| compound | symmetry | method | result |
|---|---|---|---|
| Li15Si4 (lithium silicide) | I-43d | r²SCAN | ħω_p 1.70 eV; vF,rms 2.21 ×10⁵ m/s; product of resistivity and mean free path 42.9 ×10⁻¹⁶ Ω m² |
| MgMnGaO4 (magnesium manganese gallium oxide) | P4_122 | r2SCAN+U | formation energy per atom -2.40 eV per atom |